formula; symmetry; system; theory; adsorption energy of COOH by RPBE [eV]; adsorption energy of HCOO by RPBE [eV]; adsorption energy of COOH less that of HCOO by RPBE [eV]
MnFe3AuN4; R3m; (0001) surface, slab: large; RPBE; -0.31; -0.26; -0.04